crystal & symmetry & system & functional & surface energy [J/m2] \\
\hline
Sc3ZnN & Pm-3m & (100) surface & DFT (r2SCAN) & 1.5 \\